MgCd₂CoO₄ (Cm, no. 8), -1.5% uniaxial strain along [001] by PBEsol -> density of states within about 0.4 eV of the Fermi level 0.327 states/eV per atom, largest spin moment on one atom 2.217 μB, energy relative to the unstrained cell 0.814 meV/atom, uniaxial stress, positive in tension -1.229 GPa
Nb₇Co₆ μ phase, -2% biaxial strain in the (0001) plane by PBE -> density of states within about 0.4 eV of the Fermi level 1.071 states/eV per atom
CoNi₄Si₁₀ (R3̄m, no. 166), -2.25% uniaxial strain along [0001] by SCAN -> density of states within about 0.4 eV of the Fermi level 0.203 states/eV per atom
Ta₅NbV₂C₈ (P2/m, no. 10), +1.5% uniaxial strain along [100] by PBEsol -> density of states within about 0.4 eV of the Fermi level 0.393 states/eV per atom
AlB2As3 (P-6m2), at 4 GPa by LDA -> density of states within about 0.4 eV of the Fermi level 0.255 states/eV per atom
Ge₇SiC₈ (P3m1, no. 156), -0.8% biaxial strain in the (0001) plane by GFN1-xTB (tight binding) -> density of states within about 0.4 eV of the Fermi level 0.202 states/eV per atom, energy relative to the unstrained cell 1.613 meV/atom, mean in-plane stress, positive in tension -2.434 GPa
lithium iron nitride (Ibam, no. 72), +1% uniaxial strain along [010] by PBEsol -> density of states within about 0.4 eV of the Fermi level 0.368 states/eV per atom, spin polarisation near the Fermi level -32.93 %, largest spin moment on one atom 0.646 μB, energy relative to the unstrained cell 0.452 meV/atom, uniaxial stress, positive in tension 2.360 GPa
SnZrGe₂Se₈ (Pmm2, no. 25) by r2SCAN+rVV10 -> density of states within about 0.4 eV of the Fermi level 0.384 states/eV per atom
CoZnO₂ (Cm, no. 8) by revPBE (remark: doubtful) -> density of states within about 0.4 eV of the Fermi level 0.177 states/eV per atom
Ta2Al3C4 (P63/mmc), +2% uniaxial strain along [1-100], other dimensions held by PBEsol -> density of states within about 0.4 eV of the Fermi level 0.142 states/eV per atom, energy relative to the unstrained cell 5.895 meV/atom, uniaxial stress, positive in tension 8.321 GPa
nickel oxide (Cmce, no. 64), on the lattice of SnO by rVV10 -> density of states within about 0.4 eV of the Fermi level 0.634 states/eV per atom, spin polarisation near the Fermi level -65.35 %, largest spin moment on one atom 1.423 μB; vs experimental value: unstrained NiO (phase not stated): ordered moment 1.9 μB (for Ni, antiferromagnetic ordered phase)
Sn₃Si₃CGe₅ (P3m1, no. 156) by optB88-vdW -> density of states within about 0.4 eV of the Fermi level 0.106 states/eV per atom